DFT results

Gd-doped wurtzite AlN with Gd on 33.3% of cation sites, (0001) film, 0% biaxial strain, one Al32Gd16N48 SQS, single-domain; LDA (remark: not checked against measurements); piezoelectric constant e33 2.01 C m⁻²; piezoelectric constant e31 -0.81 C m⁻²; piezoelectric constant e15 -0.47 C m⁻²; effective e31 of a clamped film -1.89 C m⁻²
polar orthorhombic (Pca21) HfO2 with Ti on 25% of the cation sites, zero stress, single Hf24Ti8O64 SQS, single domain, axis 1 ∥ long axis, axis 3 ∥ P (fluorite reference); r2SCAN+rVV10 (remark: not checked against measurements); piezoelectric constant e33 -2.07 C m⁻²; piezoelectric constant e31 -4.15 C m⁻²; piezoelectric constant e32 -2.63 C m⁻²; piezoelectric constant e15 -0.84 C m⁻²; piezoelectric constant e24 0.77 C m⁻²